Calculated properties

SiOCH, modeled as methylated amorphous SiO2 with 2.8 Si-CH3 and 1.4 OH per nm², reaction O-H* + Si3H8 → O-SiH(SiH3)2* + H2, 1.45 nm² supercell, gas pressure 10 Pa by transition-state theory on r2SCAN+rVV10 (remark: this method missed its lab check on sticking probabilities; one patch of a glass that a learned potential made; the slab may have a lower form) => log10 of the net rate per site in s⁻¹, ignoring competing reactions (150 °C) -13.3, log10 of the net rate per site in s⁻¹, ignoring competing reactions (250 °C) -10.9, log10 of the net rate per site in s⁻¹, ignoring competing reactions (350 °C) -9.2, log10 of the net rate per site in s⁻¹, ignoring competing reactions (450 °C) -8.0
clean W(110) surface, reaction MoOF4 → MoF4* + O* at a full inhibitor layer of (dimethylamino)trimethylsilane (bound by SiMe3(NMe2) → SiC5H14N* + ½ H2; 2.0 per nm²), less one molecule per cell,, 1.48 nm² supercell, gas pressure 10 Pa by transition-state theory on r2SCAN+rVV10 (remark: not checked against measurements; from a constrained structure, not a true saddle; its electronic state is in doubt; with estimated vibrations) => log10 of the net rate per site in s⁻¹, ignoring competing reactions (250 °C) 4.2, log10 of the net rate per site in s⁻¹, ignoring competing reactions (400 °C) 4.2, log10 of the net rate per site in s⁻¹, ignoring competing reactions (550 °C) 4.1
OH-terminated amorphous Al2O3 (7.2 OH nm⁻²), reaction C4H10O3P* + H2 → BuPO3H2 + H* at a full inhibitor layer of butylphosphonic acid (bound by BuPO3H2 + OH* → PC4H10O3* + H2O; 5.4 per nm²), 1.11 nm² supercell, gas pressure 10 Pa by transition-state theory on r2SCAN+rVV10 (remark: this method missed its lab check on layers' densities and losses; a higher saddle may lie on the way; one patch of a glass that a learned potential made; other bonds change too; the loss may only thin the layer; the reference surface relaxed to a lower form; the slab has a lower form) => log10 of the net rate per site in s⁻¹, ignoring competing reactions (150 °C) -21.3, log10 of the net rate per site in s⁻¹, ignoring competing reactions (250 °C) -15.5, log10 of the net rate per site in s⁻¹, ignoring competing reactions (350 °C) -12.4, log10 of the net rate per site in s⁻¹, ignoring competing reactions (450 °C) -10.3
clean Cu(111) surface, reaction Hf(NMe2)4 → Hf(NMe2)3* + NMe2* (Hf(NMe2)4 = tetrakis(dimethylamido)hafnium) at a full inhibitor layer of pivalic acid (bound by tBuCOOH → C5H9O2* + ½ H2; 3.4 per nm²), 1.48 nm² supercell, gas pressure 10 Pa by transition-state theory on rev-vdW-DF2//r2SCAN+rVV10 (remark: not checked against measurements; a higher saddle may lie on the way; an unconfirmed saddle; the inhibitors move aside, over an unknown barrier; the product can fall back, so it assumes a further step that takes 1 s; with estimated vibrations) => log10 of the net rate per site in s⁻¹, ignoring competing reactions (150 °C) -42.6, log10 of the net rate per site in s⁻¹, ignoring competing reactions (250 °C) -38.0, log10 of the net rate per site in s⁻¹, ignoring competing reactions (350 °C) -34.8
bare Ru(0001), reaction [C4H9S]* + Ru(PhEt)(Et-chd) → [C4H9S]Ru(PhEt)* + Et-chd (Ru(PhEt)(Et-chd) = (1-ethyl-1,4-cyclohexadiene)(ethylbenzene)ruthenium) at a full inhibitor layer of butanethiol (bound by BuSH → C4H9S* + ½ H2; 5.7 per nm²), less one molecule per cell,, 1.57 nm² cell, gas at 10 Pa by transition-state theory on optB88-vdW//r2SCAN+rVV10 (remark: not checked against measurements; a structure isn't fully relaxed; from a constrained structure, not a true saddle; its electronic state is in doubt; the final products' energy is unknown; with estimated vibrations) => log10 of the net rate per site in s⁻¹, ignoring competing reactions (150 °C) -49.5, log10 of the net rate per site in s⁻¹, ignoring competing reactions (250 °C) -40.1, log10 of the net rate per site in s⁻¹, ignoring competing reactions (350 °C) -33.7
amorphous Si3N4 film surface with NH2 and NH site densities of 4.3 and 4.3 nm⁻², respectively, reaction N-H* + Hf(MeCp)2Me(OMe) → N-Hf(MeCp)2(OMe)* + CH4 (Hf(MeCp)2Me(OMe) = methoxo(methyl)bis(methylcyclopentadienyl)hafnium) at a full inhibitor layer of acetic acid (bound by AcOH + NH2* → C2H3O2* + NH3; 4.3 per nm²), 1.16 nm² supercell, gas pressure 10 Pa by transition-state theory on HSE06-D3(BJ)//r2SCAN+rVV10 (remark: not checked against measurements; a spectator ligand has slipped on or left its metal; its edge-sharing tetrahedra may be unusually reactive; one patch of a glass that a learned potential made; the slab has a lower form; with estimated vibrations) => log10 of the net rate per site in s⁻¹, ignoring competing reactions (150 °C) -27.4, log10 of the net rate per site in s⁻¹, ignoring competing reactions (250 °C) -23.1, log10 of the net rate per site in s⁻¹, ignoring competing reactions (350 °C) -20.1
bare (100) face of TiN, reaction Ru(C6H6)(chd) → Ru(chd)* + C6H6* (Ru(C6H6)(chd) = (benzene)(1,3-cyclohexadiene)ruthenium) at a full inhibitor layer of aniline (bound by aniline → C6H6N* + ½ H2; 4.5 per nm²), less one molecule per cell,, 1.78 nm² supercell, gas pressure 10 Pa by transition-state theory on optB88-vdW//r2SCAN+rVV10 (remark: not checked against measurements; a by-product's leaving isn't counted; from a constrained structure, not a true saddle; its electronic state is in doubt; with estimated vibrations) => log10 of the net rate per site in s⁻¹, ignoring competing reactions (150 °C) -28.2, log10 of the net rate per site in s⁻¹, ignoring competing reactions (250 °C) -23.0, log10 of the net rate per site in s⁻¹, ignoring competing reactions (350 °C) -19.4
clean Co(0001) surface, reaction Ru(tmm)(CO)3 → C7H5O3Ru* + H* (by C-H scission; Ru(tmm)(CO)3 = tricarbonyl(trimethylenemethane)ruthenium) at a full inhibitor layer of aniline (bound by aniline → C6H6N* + ½ H2; 2.0 per nm²), less one molecule per cell,, 1.47 nm² supercell, gas pressure 10 Pa by transition-state theory on r2SCAN+rVV10 (remark: not checked against measurements; from a constrained structure, not a true saddle; other bonds change too; the inhibitors move aside, over an unknown barrier; the top may be a constrained point on the way into the layer; with estimated vibrations) => log10 of the net rate per site in s⁻¹, ignoring competing reactions (150 °C) -3.4, log10 of the net rate per site in s⁻¹, ignoring competing reactions (250 °C) -3.1, log10 of the net rate per site in s⁻¹, ignoring competing reactions (350 °C) -2.8
clean Mo(110) surface, reaction BuSH → C4H9S* + H* (BuSH = butanethiol), 1.12 nm² supercell, gas pressure 10 Pa by transition-state theory on r2SCAN+rVV10 (remark: this method missed its lab check on sticking probabilities; with estimated vibrations) => log10 of the net rate per site in s⁻¹, ignoring competing reactions (150 °C) 4.4, log10 of the net rate per site in s⁻¹, ignoring competing reactions (250 °C) 4.4, log10 of the net rate per site in s⁻¹, ignoring competing reactions (350 °C) 4.3, log10 of the net rate per site in s⁻¹, ignoring competing reactions (450 °C) 4.3
amorphous Si2N2O (1.7 NH2/nm², 3.4 OH/nm², 3.4 NH/nm²), reaction N-H* + SiH3Cl → N-SiH3* + HCl, 1.18 nm² supercell, gas pressure 10 Pa by transition-state theory on HSE06-D3(BJ)//r2SCAN+rVV10 (remark: r2SCAN+rVV10 missed its lab check on sticking probabilities; its edge-sharing tetrahedra may be unusually reactive; one patch of a glass that a learned potential made; the adsorbed by-product has given its proton to another atom; the saddle may be that of another motion; the slab has a lower form) => log10 of the net rate per site in s⁻¹, ignoring competing reactions (150 °C) -2.6, log10 of the net rate per site in s⁻¹, ignoring competing reactions (250 °C) -2.1, log10 of the net rate per site in s⁻¹, ignoring competing reactions (350 °C) -1.8, log10 of the net rate per site in s⁻¹, ignoring competing reactions (450 °C) -1.6
OH-terminated amorphous HfO2 (6.7 OH nm⁻²), reaction O-H* + HfCp2Me2 → O-Hf(C5H5)Me2* + CpH (HfCp2Me2 = bis(cyclopentadienyl)dimethylhafnium) at a full inhibitor layer of butanethiol (bound by BuSH + OH* → C4H9S* + H2O; 3.3 per nm²), less one molecule per cell,, 1.19 nm² supercell, gas pressure 10 Pa by transition-state theory on HSE06-D3(BJ)//r2SCAN+rVV10 (remark: not checked against measurements; one patch of a glass that a learned potential made; with estimated vibrations) => log10 of the net rate per site in s⁻¹, ignoring competing reactions (150 °C) -7.0, log10 of the net rate per site in s⁻¹, ignoring competing reactions (250 °C) -6.2, log10 of the net rate per site in s⁻¹, ignoring competing reactions (350 °C) -5.6
bare TiSi2 (C54) (001), reaction HfCl4 → HfCl3* + Cl* at a full inhibitor layer of butanal (bound by butanal → C4H7O* + H*; 3.8 per nm²), less one molecule per cell,, 1.57 nm² supercell, gas pressure 10 Pa by transition-state theory on optB88-vdW//r2SCAN+rVV10 (remark: not checked against measurements; other bonds change too; the inhibitors move aside, over an unknown barrier; the product can fall back, so it assumes a further step that takes 1 s; the slab has a lower form; with estimated vibrations) => log10 of the net rate per site in s⁻¹, ignoring competing reactions (150 °C) 4.1, log10 of the net rate per site in s⁻¹, ignoring competing reactions (250 °C) 3.8, log10 of the net rate per site in s⁻¹, ignoring competing reactions (350 °C) 3.0